Computed values

When a surface Ta atom (bonded to 3 N, and to O and C of the adsorbate; level with the adsorbate-free surface's top heavy atom; Ta-N 2.22 to 2.26 Å, Ta-adsorbate O 2.22 Å, Ta-adsorbate C 2.25 Å) beside reacted acetic acid (split into C2H3O (on Ta), O (on Ta) and H (on Ta)) on bare θ-TaN(0001), ending in Ta (at a coverage of 1.12/nm²) is calculated with r2SCAN ΔSCF on r2SCAN+rVV10 geometries (remark: its lab check passed, but had no case like this; the surface is metastable, as it has a lower form; other products may be lower), the Ta 4f7/2 binding energy shift relative to the substrate peak is -0.67 eV, the initial-state part of BE(Ta 4f7/2) − BE(substrate Ta 4f7/2) is -0.27 eV and the Ta 4f7/2 final-state shift vs. the substrate line is -0.40 eV.
When a Ta atom (in C8H24N4Ta; bonded to 4 N, and to 2 O of the surface) of the adsorbed product of the step O-H* + Ta(NMe2)5 → O-Ta(NMe2)4* + HNMe2 on hydroxylated monoclinic HfO2(-111), with 2.3 terminal OH, 2.3 bridging OH and 2.3 H2O per nm² (coverage 0.76 per nm²) is calculated with HSE06 ΔSCF on r2SCAN+rVV10 geometries (remark: not checked against measurements; the product may have lower forms; less sure for a transition metal in a compound), the Ta 4f7/2 binding energy shift with respect to the Ta atom bonded to 5 N in Ta(NMe2)5 vapour is 0.90 eV.